According to PBEsol, Ni3Co4Ge2 (P-3m1) has a net magnetic moment of 0.5 μB/atom.
According to r²SCAN+SOC, Ir6RuFe (Cmmm, No. 65) (remark: not the ground state) has a net magnetic moment of 0.5 μB/atom.